Formula  Space group  Theory  Remark  Enthalpy of mixing ΔH_mix from the R3m end members Ta3WSeTe7 and Ta3WSTe7 [meV atom⁻¹]
monoclinic ordered Ta3WSe0.5S0.5Te7  Pm, No. 6  MS-PBEl  doubtful: it includes the strain energy of another functional's geometry  -2.817